Simulation summary

TaNbSe [P4/nmm] by optB86b-vdW => heat of formation -0.54 eV per atom
LiCuF6 [R-3] by r2SCAN => heat of formation -1.55 eV per atom
YbLuCd2 [Fm-3m] by r2SCAN => heat of formation -0.36 eV per atom
Mn3Se2S4 [P3m1] by r2SCAN+rVV10 => heat of formation -0.75 eV per atom